{"compound": "bare tungsten(110)", "system": "dimethylbis(methylcyclopentadienyl)hafnium adsorbed on a full inhibitor layer of butanethiol (bound by BuSH → C4H9S* + ½ H2; 6.1 per nm²), less one molecule per cell,, 1.48 nm² cell, gas at 10 Pa", "method": "transition-state theory on rev-vdW-DF2//r²SCAN+rVV10", "remark": "not checked against measurements; the reference layer relaxed to a lower form; with estimated vibrations", "log10 of the equilibrium fractional coverage by the intact molecule, ignoring reactions (250 °C)": -9.8}
{"compound": "SiO2(101) (α-cristobalite, 4.9 single SiOH/nm²)", "system": "reaction O-H* + HfCp(NMe2)3 → O-Hf(C5H5)(NMe2)2* + HNMe2 (HfCp(NMe2)3 = (cyclopentadienyl)tris(dimethylamido)hafnium), 1.63 nm² cell", "method": "r²SCAN+rVV10", "H-N distance at the transition state (a bond that the reaction forms) [Å]": 1.30, "Hf-O distance at the transition state (a bond that the reaction forms) [Å]": 3.53, "O-H distance at the transition state (a bond that the reaction breaks) [Å]": 1.20, "Hf-N distance at the transition state (a bond that the reaction breaks) [Å]": 2.16, "lower bound on the transition state's imaginary frequency [cm-1]": 549, "zero-point correction to the transition-state energy (relative to the separated reactants) [eV]": -0.02}
{"compound": "bare ruthenium(0001)", "system": "bis(ethylcyclopentadienyl)ruthenium adsorbed on a full inhibitor layer of phenylphosphonic acid (bound by PhPO3H2 → PC6H6O3* + ½ H2; 1.9 per nm²), 1.57 nm² cell, gas at 10 Pa", "method": "transition-state theory on rev-vdW-DF2//r²SCAN+rVV10", "remark": "not checked against measurements; with estimated vibrations", "log10 of the equilibrium fractional coverage by the intact molecule, ignoring reactions (250 °C)": -5.2}
{"compound": "amorphous HfO2 with 6.7 OH/nm²", "system": "reaction O-H* + HfCl4 → O-HfCl3* + HCl at a full inhibitor layer of methanethiol (bound by MeSH + OH* → CH3S* + H2O; 3.3 per nm²), less one molecule per cell,, 1.19 nm² cell", "method": "HSE06-D3(BJ)//r²SCAN+rVV10", "remark": "not checked against measurements; one patch of a glass that a learned potential made", "reaction energy (from the separated reactants to the separated products) [eV]": -0.74}
{"compound": "disordered RuO2 layer on Ru(0001), with 3.8 OH per nm² (a model of ruthenium's native oxide)", "system": "reaction RuCpEt(CO)2 → RuC7H5O2* + C2H5* (RuCpEt(CO)2 = dicarbonyl(cyclopentadienyl)(ethyl)ruthenium), 1.57 nm² cell, gas at 10 Pa", "method": "transition-state theory on r²SCAN+rVV10", "remark": "this method missed its lab check on sticking probabilities; one patch of a glass that a learned potential made", "log10 of the net rate per site in s⁻¹, ignoring competing reactions (150 °C)": -4.0, "log10 of the net rate per site in s⁻¹, ignoring competing reactions (250 °C)": -3.2, "log10 of the net rate per site in s⁻¹, ignoring competing reactions (350 °C)": -2.6, "log10 of the net rate per site in s⁻¹, ignoring competing reactions (450 °C)": -2.5}
{"compound": "clean (100) surface of TiN", "system": "RuO4 adsorbed on a full inhibitor layer of 2,2,6,6-tetramethyl-3,5-heptanedione (enol) (bound by Hthd → C11H19O2* + ½ H2; 1.7 per nm²), 1.78 nm² cell", "method": "optB88-vdW//r²SCAN+rVV10", "remark": "not checked against measurements; its electronic state is in doubt", "molecular adsorption energy (negative if bound) [eV]": -6.11}
{"compound": "bare Cu(111)", "system": "reaction C8H17S* + H2 → OctSH + H* at a full inhibitor layer of 1-octanethiol (bound by OctSH → C8H17S* + ½ H2; 6.1 per nm²), 1.48 nm² cell", "method": "rev-vdW-DF2//r²SCAN+rVV10", "remark": "r2SCAN+rVV10 missed its lab check on layers' densities and losses; a higher saddle may lie on the way", "transition-state energy (relative to the separated reactants) [eV]": 1.19, "largest barrier from a minimum on the path itself [eV]": 0.80}
{"compound": "clean (110) surface of NiAl", "system": "MoO2Cl2 adsorbed on a full inhibitor layer of butanethiol (bound by BuSH → C4H9S* + ½ H2; 6.5 per nm²), less one molecule per cell,, 0.92 nm² cell", "method": "r²SCAN+rVV10", "remark": "not checked against measurements; it binds more strongly between the inhibitors; the adsorbed precursor is ionized, so this holds only at about one per cell; the reference layer relaxed to a lower form", "molecular adsorption energy (negative if bound) [eV]": -0.86}